Q: What does r²SCAN give for tetragonal Y6MgIn (P4/mmm, No. 123)?
A: The lightness in the CIE L*a*b* color space is 78, the CIE a* is 0.00, the CIELAB yellow-blue coordinate b* is 14 and the C* value in CIELAB color space is 14.

Task: estimate the r²SCAN result for rhombohedral Mg4AgAu3 (R-3m, No. 166).
Answer: lightness in the CIE L*a*b* color space 94, CIE a* 0.00, CIELAB yellow-blue coordinate b* 0.00 and C* value in CIELAB color space 0.00